Computed values

BaCaZnF6 (space group Imma) by r²SCAN -> energy separation between the two highest valence bands 0.29 eV
C12H14N8S2 (space group C2/c) by r2SCAN+rVV10 -> energy separation between the two highest valence bands 0.00 eV
SrAlSbO5 (space group C2/c) by r²SCAN -> energy separation between the two highest valence bands 0.21 eV
monoclinic PtCaH2F8 (space group C2/m) by r2SCAN+rVV10 -> energy separation between the two highest valence bands 0.19 eV
CaP3 (space group C2/m) by r²SCAN -> energy separation between the two highest valence bands 0.53 eV
monoclinic TlAsBr3 (space group C2/m) by r2SCAN+rVV10 -> energy separation between the two highest valence bands 0.03 eV
rhombohedral PaNaP2 (space group R-3m) by r²SCAN -> energy separation between the two highest valence bands 0.30 eV
monoclinic C9H24Ga2N2 (space group P2/c) by r2SCAN+rVV10 -> energy separation between the two highest valence bands 0.00 eV
tetragonal Ga2AgNaS4 (space group I-4) by r²SCAN -> energy separation between the two highest valence bands 0.32 eV
Bi(CO3)F (space group P-62m) by r²SCAN -> energy separation between the two highest valence bands 0.00 eV
monoclinic NdRbSiSe4 (space group P2_1/m) by r2SCAN+rVV10 -> energy separation between the two highest valence bands 0.13 eV
triclinic C18H14BrN (space group P1) by r2SCAN+rVV10 -> energy separation between the two highest valence bands 0.02 eV
monoclinic CdNa2Si2S6 (space group Cc) by r²SCAN -> energy separation between the two highest valence bands 0.00 eV
orthorhombic Cd4PoSe3 (space group Pmm2) by r2SCAN+rVV10 -> energy separation between the two highest valence bands 0.33 eV
orthorhombic MgSrBaTe3 (space group Pnma) by r2SCAN+rVV10 -> energy separation between the two highest valence bands 0.00 eV
C8H8N2O4S2 (space group P21/c) by r2SCAN+rVV10 -> energy separation between the two highest valence bands 0.00 eV
tetragonal NaI3O8 (space group P-4) by r²SCAN -> energy separation between the two highest valence bands 0.00 eV
tetragonal TaNa2PN4 (space group I-4) by r²SCAN -> energy separation between the two highest valence bands 0.00 eV
orthorhombic TaK3Po2Se2 (space group Fmm2) by r2SCAN+rVV10 -> energy separation between the two highest valence bands 0.30 eV
monoclinic silver phosphate (space group C2/c) by r²SCAN -> energy separation between the two highest valence bands 0.34 eV
trigonal Zn2SeS (space group P3m1) by r²SCAN -> energy separation between the two highest valence bands 0.00 eV
tetragonal lead tellurite by r²SCAN -> energy separation between the two highest valence bands 0.00 eV
orthorhombic La4As2O3S6 (space group Iba2) by r²SCAN -> energy separation between the two highest valence bands 0.04 eV
triclinic Y2GeO7C (space group P-1) by r²SCAN -> energy separation between the two highest valence bands 0.19 eV
monoclinic YTaP2O12S (space group Cc) by r²SCAN -> energy separation between the two highest valence bands 0.20 eV
KCaScCl6 (space group P-31c) by r2SCAN+rVV10 -> energy separation between the two highest valence bands 0.00 eV
monoclinic BaGeO4H2 (space group Cc) by r²SCAN -> energy separation between the two highest valence bands 0.00 eV
monoclinic TbSm2Rb3Te6 (space group C2/m) by r2SCAN+rVV10 -> energy separation between the two highest valence bands 0.00 eV
K3Na2I5 (space group Immm) by r2SCAN+rVV10 -> energy separation between the two highest valence bands 0.00 eV
triclinic C16H18OS (space group P-1) by r2SCAN+rVV10 -> energy separation between the two highest valence bands 0.29 eV
RaSrZrSnO6 (space group F-43m) by r²SCAN -> energy separation between the two highest valence bands 0.00 eV
cubic U3SrRb4S12 (space group Im-3m) by r2SCAN+rVV10 -> energy separation between the two highest valence bands 0.00 eV